Simulation summary

DFT (LDA) predicts that ordered TaW₀.₅Mo₀.₅S₄ [Cm] (remark: doubtful: it includes the strain energy of another functional's geometry) has an energy of mixing from W3MoS8 and Ta3MoS8 in the Cm structure of 2.182 meV/atom.